Simulation summary

| Crystal | Symmetry | System | Functional | Remark | Electron affinity [eV] |
|---|---|---|---|---|---|
| Cd2ZnSTe2 | Cm | (010) face, 6.6 Å thick film | LDA | - | 4.2 |
| BiSbSeTe2 | R3m | sheet, number of layers: 2 | r2SCAN+D4 | doubtful | 4.3 |
| GeSi2N4 | P21/m | (010) surface, 4.4 Å film | LDA | - | 5.5 |
| chalcopyrite MgSnAs2 | I-42d | (110) face, 10.8 Å thick film | rSCAN | - | 4.4 |
| ordered Ge0.5Si0.5O2 | C2/m | (100) face, 13.1 Å thick film | HSE06@PBE | - | 5.7 |
| LiCuCl2 | P3m1 | (11-20) surface, 7.8 Å film | PBE | - | 2.9 |
| ordered InP0.5Sb0.5 | P3m1 | (11-20) face, 4.4 Å thick film | PBE | - | 3.4 |
| ordered InTe0.5Se0.5 | Cm | sheet, number of layers: 2 | r2SCAN+D3(BJ) | - | 4.2 |